DFT results

crystal; symmetry; system; functional; remark; result
YMnAlS4; Imma; -; LDA; not the ground state; "density of states N(E) averaged over approximately E_F ± 0.4 eV 0.207 states/eV per atom; spin polarisation in the vicinity of the Fermi level 47.17 %; maximum local spin moment 4.287 μB"
B2 AlIr; -; -; LDA; -; density of states N(E) averaged over approximately E_F ± 0.4 eV 0.374 states/eV per atom
Y5S7; C2/m; Br-on-S substitution (Br_S) (site 2 of 4), 1 in every 21 substituted; r2SCAN+rVV10; -; density of states N(E) averaged over approximately E_F ± 0.4 eV 0.235 states/eV per atom
Al10CuNiMo4; Pmmm; -; r2SCAN; -; density of states N(E) averaged over approximately E_F ± 0.4 eV 0.423 states/eV per atom
IrRh3Ge4; Pm; neutral Rh-on-Ge antisite (Rh_Ge) (site 4 of 4), cell size N_atoms = 32; HSE06; -; density of states N(E) averaged over approximately E_F ± 0.4 eV 0.345 states/eV per atom
ZnPd2Y3; P-3m1; neutral vacant Y site (Va_Y) (next to 4 Pd and 4 Zn), cell size N_atoms = 36; PBEsol; -; density of states N(E) averaged over approximately E_F ± 0.4 eV 0.711 states/eV per atom
Ga3PdSr3; P-1; neutral vacant Sr site (Va_Sr) (next to 5 Ga and 3 Pd), cell size N_atoms = 28; HSE06; -; density of states N(E) averaged over approximately E_F ± 0.4 eV 0.579 states/eV per atom
MgAu6Zn5; C2/m; -; vdW-DF-cx; -; density of states N(E) averaged over approximately E_F ± 0.4 eV 0.242 states/eV per atom
VTi2Hf2N5; R-3m; neutral vacant vanadium site (Va_V), cell size N_atoms = 40; r2SCAN-L; -; density of states N(E) averaged over approximately E_F ± 0.4 eV 0.441 states/eV per atom
Mo2P3; P-6m2; Se-on-P substitution (Se_P) (6-fold site), 1 in every 21 substituted; r2SCAN+D3(BJ); -; density of states N(E) averaged over approximately E_F ± 0.4 eV 0.258 states/eV per atom
Ru3NbTi2; P4/mmm; -; mBEEF; -; density of states N(E) averaged over approximately E_F ± 0.4 eV 0.583 states/eV per atom
ReMoW2S8; Imm2; neutral Mo-on-W antisite (Mo_W), cell size N_atoms = 24; MS1; -; density of states N(E) averaged over approximately E_F ± 0.4 eV 0.238 states/eV per atom
ZrHf6C3N4; C2/m; neutral vacant N site (Va_N) (next to 3 Hf and 3 Zr), cell size N_atoms = 42; r2SCAN; -; density of states N(E) averaged over approximately E_F ± 0.4 eV 0.217 states/eV per atom
Ta3ZrBa4O12; R-3m; -; PBEsol; -; "density of states N(E) averaged over approximately E_F ± 0.4 eV 0.170 states/eV per atom; largest normal-mode wavenumber at the simulation cell's Brillouin-zone center 771.5 1/cm"
Ni3Co3Ru; I4mm; -; PBEsol; -; "density of states N(E) averaged over approximately E_F ± 0.4 eV 1.269 states/eV per atom; spin polarisation in the vicinity of the Fermi level -40.46 %; maximum local spin moment 1.738 μB"
InZn3Y4; R-3m; neutral vacant Zn site (Va_Zn) (8-fold site), cell size N_atoms = 32; r2SCAN+SOC; -; density of states N(E) averaged over approximately E_F ± 0.4 eV 0.767 states/eV per atom
Al3CuAg; P-3m1; Pd-on-Ag substitution (Pd_Ag), 1 in every 8 substituted; r2SCAN; -; density of states N(E) averaged over approximately E_F ± 0.4 eV 0.257 states/eV per atom
Ru5Ir4; I4/mmm; -; vdW-DF2; -; density of states N(E) averaged over approximately E_F ± 0.4 eV 0.932 states/eV per atom
InTeS; Cmcm; Sb-on-Te substitution (Sb_Te), 1 in every 12 substituted; HSE06; -; density of states N(E) averaged over approximately E_F ± 0.4 eV 0.126 states/eV per atom
D0c AlPt3; -; W-on-Pt substitution (W_Pt) (site 1 of 2), W doping level: 16.7%; PBEsol; -; density of states N(E) averaged over approximately E_F ± 0.4 eV 0.837 states/eV per atom
Ti4Nb4Mo4Co3Cu; P-43m; -; HISS; -; density of states N(E) averaged over approximately E_F ± 0.4 eV 0.473 states/eV per atom
YbAuIn2; Cmcm; -; r2SCAN; doubtful: two programs disagree under PBEsol; density of states N(E) averaged over approximately E_F ± 0.4 eV 3.349 states/eV per atom
1T-titanium diselenide; P-3m1; -; r2SCAN+D3(BJ)-ATM; -; density of states N(E) averaged over approximately E_F ± 0.4 eV 0.287 states/eV per atom
Al6Rh2CoRu3; Cmmm; -; SOGGA; -; density of states N(E) averaged over approximately E_F ± 0.4 eV 0.505 states/eV per atom
Mg2AuIn; P4/mmm; Ca substituting for Mg, 1 in 16; PBEsol; -; density of states N(E) averaged over approximately E_F ± 0.4 eV 0.354 states/eV per atom
Ti5GaSb2; I4/mcm; neutral Ga vacancy, 32-atom cell; PBEsol; -; density of states N(E) averaged over approximately E_F ± 0.4 eV 1.040 states/eV per atom
NpB2C; R-3m; P-on-B substitution (P_B), 1 in every 12 substituted; HSE06; -; "density of states N(E) averaged over approximately E_F ± 0.4 eV 0.211 states/eV per atom; spin polarisation in the vicinity of the Fermi level 28.56 %; net spin magnetisation per cell 21.53 μB; maximum local spin moment 3.313 μB"
Zr2Rh3Si; R-3m; neutral Rh-on-Si antisite, 24-atom cell; HSE06; -; density of states N(E) averaged over approximately E_F ± 0.4 eV 0.476 states/eV per atom
Ru5Ir6Co; Immm; -; vdW-DF2; -; "density of states N(E) averaged over approximately E_F ± 0.4 eV 1.052 states/eV per atom; spin polarisation in the vicinity of the Fermi level -1.36 %; maximum local spin moment 0.474 μB"
In4Mg9; I4/m; neutral vacant In site (Va_In), cell size N_atoms = 39; HSE12; -; density of states N(E) averaged over approximately E_F ± 0.4 eV 0.334 states/eV per atom
TaRu3B; Pm-3m; neutral B vacancy, 35-atom cell; r2SCAN+rVV10; -; density of states N(E) averaged over approximately E_F ± 0.4 eV 0.352 states/eV per atom
Y2Ir3AuSi4; C222; neutral Si vacancy (site 2 of 3), 40-atom cell; PBEsol; -; density of states N(E) averaged over approximately E_F ± 0.4 eV 0.565 states/eV per atom